Computed values

Q: What does DFT (LDA) give for cubic Rb3PoF (space group Pm-3m)?
A: The average volume per atom is 31.0 Å3/atom.

Q: What does PET-OMat-S (machine-learned potential) give for tetragonal Ti2RuNi2Si5 (space group P4/mmm)?
A: The B_0 is 163 GPa.

Task: estimate the SG4 result for orthorhombic TiAu4 (space group Pnma) (-0.75% (001) biaxial strain).
Answer: average DOS within approximately ±0.4 eV of the Fermi level 0.450 states/eV per atom

Q: What does SevenNet-l3i5 (machine-learned potential) give for tetragonal RhCo4Ga5 (space group P4/mmm) (remark: without LO-TO splitting)?
A: The highest-frequency Γ mode without LO–TO splitting is 231 cm^-1.